compound	method	remark	reaction threshold energy from thermochemistry at 0 K [eV]
gas-phase dissociative electron attachment e⁻ + PH(iPr) → PH⁻ + iPr	CCSD(T)//ωB97X-D3(BJ)	not checked against measurements	1.67